{"compound": "hexagonal Zn4RhIrSi2(11-20)", "space_group": "P-6m2, #187", "system": "10.1 Å film", "method": "PBEsol", "remark": "doubtful: the cell's symmetry or starting geometry may have kept it from a lower structure", "specific surface energy [J m-2]": 1.68}
{"compound": "YMn2Si2", "space_group": "I4/mmm", "system": "(100) surface, 3.8 Å film", "method": "PBEsol+DMFT", "largest long-lived d-shell local moment in the paramagnetic state [Bohr magnetons]": 2.863, "maximum instantaneous local moment of a d shell [Bohr magnetons]": 3.167}
{"compound": "hexagonal Al5Rh2", "space_group": "P63/mmc, #194", "system": "Cd_{Al} center (next to 6 Al and 6 Rh), 1 in 20", "method": "MACE-MPA-0 (machine-learned potential)", "ΔE_sub [eV]": 1.54}
{"compound": "tetragonal AlHf8(101)", "space_group": "I4/mmm, #139", "system": "7.8 Å film", "method": "TASK", "electronic density of states near the Fermi level (within about 0.2 eV) [states/eV per atom]": 0.975}
{"compound": "L12 YPd3", "space_group": "Pm-3m", "system": "(111) surface, 9.4 Å film", "method": "r2SCAN", "average distance from each atom to its closest neighbor [Å]": 2.848, "slab thickness d between the centres of the outermost atoms [Å]": 7.109, "min. internuclear distance [Å]": 2.841}
{"compound": "trigonal Au2Ni7", "space_group": "P-31m, #162", "system": "neutral V_{Ni} center (next to 6 Au and 6 Ni), 27-atom cell, Au-rich", "method": "HSE06", "remark": "doubtful: it includes the strain energy of another functional's geometry", "formation enthalpy [eV]": 0.95}
{"compound": "SiGe", "space_group": "R3", "system": "neutral Ge vacancy (site 1 of 4), 48-atom cell, Si-rich", "method": "SevenNet-l3i5 (machine-learned potential)", "formation enthalpy [eV]": 2.48}
{"compound": "rhombohedral ordered Cd0.5Zn0.5Se0.5Te0.5", "space_group": "R3m, #160", "system": "neutral V_{Se} center, 28-atom cell", "method": "HSE06", "average outward displacement of the defect's nearest neighbors [Å]": 0.118, "greatest distance moved by any host atom [Å]": 1.140}
{"compound": "hexagonal Hf4SnC2Bi", "space_group": "P-6m2, #187", "system": "Ga_{Sn} center, 1 in 4", "method": "HSE06", "remark": "doubtful", "ΔE_sub [eV]": -0.08}
{"compound": "tetragonal UPS", "space_group": "P4/nmm, #129", "method": "PBEsol+SOC", "remark": "doubtful", "electronic density of states near the Fermi level (within about 0.2 eV) [states/eV per atom]": 1.574, "largest on-site spin moment [Bohr magnetons]": 0.954, "maximum absolute site-resolved orbital moment m_orb [Bohr magnetons]": 0.867, "lab value": "ordered moment = 1.6 μB (ZrSiS type, for U)"}
{"compound": "tetragonal Ga4CuPt3Y2", "space_group": "P-4m2, #115", "system": "neutral Cu_{Pt} center (5-fold site), 30-atom cell, from the pure elements", "method": "PBEsol", "remark": "doubtful: it relaxed to a cell whose proportions differ from the given one's by over 8%", "formation enthalpy [eV]": 1.29}
{"compound": "monoclinic Pb3SSeTe(100)", "space_group": "C2/m, #12", "system": "6.5 Å film", "method": "HSE06", "specific surface energy [J m-2]": 0.44}